First-principles data

- adsorbate-free cubic-phase TaN(100) with structural distortion, surface Ta atom (bonded to H and 5 N; 0.5 Å below the adsorbate-free surface's top heavy atom) beside reacted EtCOOH (split into C3H5O2 (on Ta) and H (on Ta)), surface coverage 0.65 nm⁻²: r²SCAN ΔSCF on r²SCAN+rVV10 geometries (remark: its lab check passed, but had no case like this; the thin slab distorts; the surface is metastable, as it has a lower form; the slab is probably too thin, so it may be 0.4 eV off; its calibration, in a metal, may not carry over; other products may be lower) Ta 4f7/2 BE (vs. E$_{F}$, one-point calibration to experiment) 23.84 eV
- α-cristobalite SiO2(101) with 4.9 single silanols per nm², Ta atom (in C10H29N4Ta; bonded to 4 N, and to O of the surface) of reacted Ta(NtBu)(NMe2)3 (turned into C10H29N4Ta (with H2 from the slab, on O)), coverage 0.61 per nm²: r²SCAN ΔSCF on r²SCAN+rVV10 geometries (remark: its lab check passed, but had no case like this; its calibration, in a metal, may not carry over; other products may be lower; less sure for a transition metal in a compound) Ta 4f7/2 core ionization energy (relative to the vacuum level of the surface with no adsorbate, calibrated using one experimental peak) 30.51 eV